Computed values

r2SCAN predicts that C_S in 2H-WS2 (2H polytype, at the measured lattice, charge -2, C3v symmetry, local vibrational mode: the 2nd highest of 3) has a harmonic vibrational frequency of 621 cm^-1 and a harmonic frequency with ¹³C substituted for ¹²C at the defect C atom of 599 cm^-1.
PBEsol predicts that the band of the bend of OH bonded to Ta (mixed with the motion of the slab's own bonds; the 2nd highest in wavenumber of 3 such; 3 modes per cell) at the reacting site before the step Ta-O-H* + HfCl4 → Ta-O-HfCl3* + HCl (earlier: TaCl5 binds at O-H and loses Cl as HCl, then H2O replaces the grafted group's Cl with OH, releasing HCl (four times)) on (101)-oriented alpha-cristobalite SiO2 with 4.9 Q3 Si-OH surface sites per nm² (A_cell = 1.6 nm²) (remark: such values missed their lab check in r2SCAN+rVV10; less sure, as it couples to atoms that were held) has a mean harmonic wavenumber weighted by IR intensity of 741 cm^-1.
r2SCAN predicts that a Mg_In-N_P pair in InP (indium phosphide) (charge -1, C3v symmetry, local vibrational mode: the highest of 4, mainly a stretch of Mg-N) has a harmonic vibrational frequency of 456 cm^-1, a harmonic mode frequency ω (64-site supercell, Brillouin zone sampled at one point) of 460 cm^-1, a harmonic wavenumber after ¹⁴N → ¹⁵N isotopic substitution at the defect N atom of 443 cm^-1 and a harmonic frequency with ²⁶Mg replacing ²⁴Mg at the defect's Mg site of 453 cm^-1.
r2SCAN+rVV10 predicts that the band of the Hf-O stretch of OH bonded to Hf (mixed with the torsion of OH bonded to Hf; one mode per cell) at the reacting site before the step O-H* + AlMe3 → O-AlMe2* + CH4 on hydroxylated monoclinic HfO2(-111) slab carrying 2.3 bridging and 2.3 terminal OH groups per square nanometer (A_cell = 1.3 nm²) (remark: such values missed their lab check in r2SCAN+rVV10) has a harmonic frequency of 536 cm^-1.
PBEsol gives the band of the rock of CH3 bonded to Si (mixed with the antisymmetric Si-C stretch of CH3 bonded to Si; the 3rd highest in wavenumber of 3 such; 2 modes per cell) at the reacting site after the step SiMe3(NMe2) → SiMe3* + NMe2* on Ag(111) (clean) (A_cell = 1.2 nm²) (remark: such values missed their lab check in r2SCAN+rVV10; the product may have lower forms) a mean harmonic wavenumber weighted by IR intensity of 651 cm^-1.
PBEsol at r2SCAN's lattice predicts that a N_O-v_Al pair in rhombohedral perovskite LaAlO3 (charge +2, C1 symmetry, local vibrational mode: the 2nd highest of 3 found about its light atoms, an asymmetric O-N-O stretch) (remark: its lab check passed, but had no case like this) has a harmonic vibrational frequency of 1182 cm^-1.
r2SCAN+rVV10 predicts that the band of the antisymmetric N-C stretch of CH3 bonded to N (mixed with the rock of CH3 bonded to N; the higher in wavenumber of 2 such; one mode per cell) at the reacting site before the step SiMe3* → SiMe2* + Me* (earlier: SiMe3(NMe2) dissociates at its bond to NMe2) on Ir(111) (clean) (A_cell = 1.0 nm²) (remark: such values missed their lab check in r2SCAN+rVV10) has a harmonic frequency of 1134 cm^-1.
PBEsol gives the band of the rock of CH3 bonded to N (the 3rd highest in wavenumber of 3 such; 2 modes per cell) at the reacting site before the step O-H* + O-SiMe2(NMe2)* → (O)2SiMe2* + HNMe2 (earlier: SiMe2(NMe2)2 binds at O-H and loses NMe2 as HNMe2) on hydroxyl-terminated α-Al2O3(0001) (15.3 μ-OH/nm²) (A_cell = 1.4 nm²) (remark: such values missed their lab check in r2SCAN+rVV10) a mean harmonic wavenumber weighted by IR intensity of 1054 cm^-1.
PBEsol at r2SCAN's lattice gives vanadium (V, which isn't a vacancy) on Si's site next to interstitial C in 4H-SiC (space group P63mc) (4H polytype, charge 0, Cs symmetry, local vibrational mode: the highest of 3, mainly a stretch of C-C) a harmonic vibrational frequency of 1478 cm^-1.
RPBE at r2SCAN's lattice gives a N_O-v_O pair in rutile GeO2 (space group P4_2/mnm, #136) (charge -1, C1 symmetry, local vibrational mode: the only one) (remark: its lab check passed, but had no case like this) a harmonic vibrational frequency of 960 cm^-1.
r2SCAN+rVV10 gives the band of the Zn-O stretch of O bonded to Ga and Zn (mixed with the Ga-O stretch of O bonded to Ga and Zn; one mode per cell) at the reacting site after the step O-H* + O-ZnEt* → (O)2Zn* + C2H6 (earlier: ZnEt2 binds at O-H and loses Et as C2H6) on amorphous InGaZnO4 with a surface OH density of 6.9 nm⁻² (A_cell = 1.2 nm²) (remark: such values missed their lab check in r2SCAN+rVV10; one small patch, and a learned potential made the glass; the product may have lower forms) a harmonic frequency of 654 cm^-1 and a harmonic wavenumber after deuteration (H → D) of 654 cm^-1.
r2SCAN+rVV10 predicts that the band of the symmetric N-C stretch of CH3 bonded to N (3 modes per cell) at the reacting site after the step N-H* + Hf(NMe2)4 → N-Hf(NMe2)3* + HNMe2 on NH2/NH-terminated β-Si3N4(0001) (6.0 NH2 nm⁻², 6.0 NH nm⁻²) (A_cell = 1.5 nm²) (remark: such values missed their lab check in r2SCAN+rVV10; the product may have lower forms) has a mean harmonic wavenumber weighted by IR intensity of 971 cm^-1 and a harmonic wavenumber after deuteration (H → D) of 834 cm^-1.